Simulation summary

Crystal  Space group  Case  Method  Remark  Result
an adlayer of Al(CH3) on Rh(211)  -  1.07 nm² cell  rev-vdW-DF2  -  work function at a coverage of 10.3 per nm² 4.39 eV; average net Bader charge on each adsorbate at 10.3 nm^-2 1.23 e; work function at a coverage of 11.2 per nm² 4.38 eV; average net Bader charge on each adsorbate at 11.2 nm^-2 1.24 e
Co  P6₃/mmc, no. 194  self-supporting film (orientation (0001), thickness 0.2 nm), 1 monolayer  PBEsol  this method missed its lab check on elements' work functions  work function Φ 5.14 eV
CH₃O-covered Ni-terminated δ-Ni₂Si(100), indexed with b < a < c  -  1.05 nm² surface supercell  rev-vdW-DF2  -  work function at a coverage of 5.7 per nm² 3.76 eV; average net Bader charge on each adsorbate at 5.7 nm^-2 -0.72 e; work function at a coverage of 7.6 per nm² 3.46 eV; average net Bader charge on each adsorbate at 7.6 nm^-2 -0.72 e; work function at a coverage of 10.5 per nm² 3.68 eV; average net Bader charge on each adsorbate at 10.5 nm^-2 -0.70 e
adlayer of CH₃C on Si-terminated PtSi(011) (axes b < a < c)  -  1.58 nm² surface supercell  rev-vdW-DF2  the surface itself rearranges; at best metastable in rev-vdW-DF2  work function at a coverage of 5.1 per nm² 3.69 eV; average net Bader charge on each adsorbate at 5.1 nm^-2 -1.19 e; work function at a coverage of 8.2 per nm² 3.85 eV; average net Bader charge on each adsorbate at 8.2 nm^-2 -1.38 e
initially clean Au(100) after adsorption of 0.7 Br atoms per nm²  -  surface unit cell of 1.34 nm²  rev-vdW-DF2//r2SCAN+rVV10  r2SCAN+rVV10 missed its lab check on level shifts  WF 5.44 eV; ΔΦ relative to the unmodified surface 0.13 eV
ScAl₃  Pm3̄m, no. 221  self-supporting film (orientation (111), thickness 4.01 nm), 17-layer slab  r²SCAN  this method missed its lab check on elements' work functions  work function Φ 4.38 eV
lone bismuth atom on a free-standing one-layer 1H-TaS₂ membrane with one vacant S column (two S atoms missing)  -  adsorbed state, 46-atom supercell of the sheet  rev-vdW-DF2  -  work function of the atom-bearing side 5.72 eV
clean RuAl(110) surface after uptake of 8.0 H atoms/nm²  -  surface unit cell of 1.00 nm²  rev-vdW-DF2//r2SCAN+rVV10  r2SCAN+rVV10 missed its lab check on level shifts; r2SCAN+rVV10's magnetism here may be an artefact  WF 5.05 eV; ΔΦ relative to the unmodified surface 0.12 eV